Calculated properties

compound, symmetry, case, functional, remark, result
Zr3S3Se2Te, R3, -, rVV10, without LO-TO splitting, highest zone-center phonon 289 cm⁻¹
half-Heusler TaRuSb, -, +3.6% strain applied along the [001] axis, HSE06, -, calculated smallest direct gap 2.554 eV
InGaB2Sb4, Amm2, -, HISS, -, lowest optical phonon at the zone centre (negative if imaginary) 38.38 cm⁻¹
Hg3S2Se, R3m, -, PET-OMat-S (machine-learned potential), -, volume 28.2 Å³ per atom
intermetallic Co9NiIr2, P-62m, -, HSE06, "doubtful: the run may have ended in a false, metastable or unconverged electronic or spin state", formation energy -0.09 eV per atom
W3MoS3Se5, P3m1, -2% (0001) biaxial strain, PET-OMAD-S+D3(BJ) (machine-learned potential), -, "energy relative to the unstrained cell 12.90 meV/atom; mean in-plane stress, positive in tension -5.980 GPa"
Zr3IrZnNiAl3, P-6, -, TPSS, -, volume 16.8 Å³ per atom
CuNb2Sb3, P-4m2, -1.5% uniaxial strain along [001], PBEsol, without LO-TO splitting, highest zone-center phonon 238 cm⁻¹